silver mercury chloride (AgHgCl) in Pmn21 | r2SCAN+rVV10 shifted to the HSE06 gap | n at 589 nm: 1.86
magnesium cadmium sulfide (MgCd4S5) in R3m, Cd_i defect | r2SCAN+rVV10 with HSE06 band edges (remark: further charges may be stable) | charge-state transition level (+2/+1) referenced to the VBM: 2.24 eV | charge-state transition level (+2/+1) under the CBM: 0.15 eV | charge-state transition level (+1/0) referenced to the VBM: 2.35 eV | charge-state transition level (+1/0) under the CBM: 0.04 eV
Mg2SiO4 in P-3m1, Cl_O defect, site 6i at 0.19 0.81 0.22, in the growth that favours it most | r2SCAN with HSE06 band edges | defect formation energy with E_F halfway between the VBM and CBM: 1.43 eV
BaMo3O10 in P21/c, holes | r2SCAN + spin-orbit coupling (remark: The holes are so heavy that they may hop rather than move in bands, which the calculation assumes) | (S²σ/τ)_max at T = 300 K: 3.9 ×10¹⁰ W/(m K² s)
intermetallic SrAu2Al2 in I4/mmm, recoil-free γ-ray resonance absorption by gold-197 | r²SCAN | Au quadrupole splitting: 0.04 mm/s | electric field gradient V_zz at Au: 0.38 ×10²¹ V/m² | asymmetry parameter of the electric field gradient at Au: 0.00
calcium nickel platinum carbide (Ca3Ni6PtC2) in R-3m | r²SCAN | asymmetry parameter of the electric field gradient at Ni: 0.00 | electric field gradient V_zz at Pt: -33.2 ×10²¹ V/m² | asymmetry parameter of the electric field gradient at Pt: 0.00
1L SnSe2/In(001) | r2SCAN+rVV10 | vacuum-level shift ΔE_vac upon sheet adsorption: 1.067 eV
bismuth scandium telluride (BiScTe3) in R3m, F_Te defect, site 3a at 0 0 0.82 | HSE06 | charge-state transition level (+1/-1) referenced to the VBM: 0.89 eV | charge-state transition level (+1/-1) under the CBM: 0.40 eV
R-3m Ge4As2Te7(0001) on Fm-3m PbS(111) | r2SCAN+rVV10 with HSE06 band edges (remark: this method missed its lab check) | conduction band offset (Ge4As2Te7 relative to PbS): -0.37 eV
delafossite AgScO2, Mn_Sc defect, in equilibrium with the phases into which the crystal would decompose | r2SCAN with HSE06 band edges | formation energy E_f of the defect with charge +1 for a Fermi level at the top of the valence band: -0.89 eV | formation energy E_f of the defect with charge 0 for a Fermi level at the top of the valence band: 0.86 eV
Sb4Se3 in R-3m, hole-type charge carriers | HSE06 + spin-orbit coupling | (S²σ/τ)_max at T = 300 K: 2.9 ×10¹⁰ W/(m K² s) | (S²σ/τ)_max at T = 600 K: 2.7 ×10¹⁰ W/(m K² s) | (S²σ/τ)_max at T = 900 K: 0.45 ×10¹⁰ W/(m K² s)
Im-3m Fe(110) on R3c BiFeO3(11-20) | r2SCAN+rVV10 (remark: this method failed a lab check: work of separation) | interfacial work of separation: 2.48 J m-2
iron indium sulfide (Fe3In2S2) in R-3m | r2SCAN + spin-orbit coupling | magnetocrystalline anisotropy coefficient: 0.53 MJ/m³ | magnetocrystalline energy: 0.13 meV per magnetic atom | anisotropy field: 1.9 T | dimensionless magnetic hardness (κ): 1.16 | theoretical maximum energy product: 97 kJ/m³
WMo2Te6 in P3m1 | r2SCAN + spin-orbit coupling (remark: The undoped crystal's own electrons and holes change the coefficient by 10 μV/K or more up to 10¹⁸ per cm³ at 600 K and up to 10¹⁹ at 900 K, and the second set's often at heavier doping and lower temperature too. Those values hang on the gap, and on giving electrons and holes the same relaxation time. r2SCAN usually makes a gap too narrow. HSE06 gives these bands a gap of 0.87 eV) | intrinsic carrier density at 300 K: 6.1e+13 cm⁻³
AgCrO4 in C2/m | r2SCAN+rVV10 shifted to the HSE06 gap | linear absorption coefficient (direct transitions, 589 nm): 33 per μm
intermetallic Ag2Au2Zn3 in C2/m | r²SCAN | electric field gradient V_zz at Au: 4.09 ×10²¹ V/m² | asymmetry parameter of the electric field gradient at Au: 0.84 | size of the Au NMR quadrupolar coupling C_Q: 54.1 MHz | max. NQR freq. (Au): 30.1 MHz
radium iridium fluoride (RaIrF6) in R-3m | r²SCAN | magnitude of the spin contribution to the iridium magnetic moment in the presence of SOC: 0.05 μ_B | net spin magnetic moment including spin–orbit interaction: 0.09 μB per formula unit
intermetallic ScCoSn in P-62m | r2SCAN + spin-orbit coupling | magnetocrystalline anisotropy coefficient: 0.058 MJ/m³ | magnetocrystalline energy: 0.019 meV per magnetic atom
amorphous Sc0.8Ta0.2O1.7 on InSb | r²SCAN (remark: a learned potential made the glass; this method failed its lab check) | gate insulator density ρ_ins: 4.777 g/cm3 | optical dielectric constant of the insulator: 4.193
α-Pb3V2O8 | r²SCAN | root mean square displacement (RMSD) of O along the crystallographic a axis at 298 K: 0.129 Å | rms displacement of O along the b axis at 298 K: 0.130 Å | O c-axis RMS displacement at 298 K: 0.127 Å
α-NaVO3 in C2/c, at 300 K | r²SCAN | lattice thermal conductivity along the a axis within a single 100 nm grain: 1.5 W/(m K) | intragranular κ_lat along the b axis (grain size 100 nm): 1.1 W/(m K) | lattice thermal conductivity along the c axis within a single 100 nm grain: 3.4 W/(m K)
CrPd14Ge in P4/mmm | r2SCAN + spin-orbit coupling | magnetocrystalline anisotropy coefficient: -0.0032 MJ/m³ | magnetocrystalline energy: -0.0047 meV per magnetic atom
barium tin phosphide (Ba3SnP3) in P21/c, hole-type charge carriers | HSE06 + spin-orbit coupling | absolute Seebeck coefficient S(T = 300 K) at doping level N = 1e+21 cm⁻³: 26 μV K⁻¹
intermetallic Sr2Au6In in P-3m1 | r²SCAN | electric field gradient V_zz at Au: -9.76 ×10²¹ V/m² | asymmetry parameter of the electric field gradient at Au: 0.37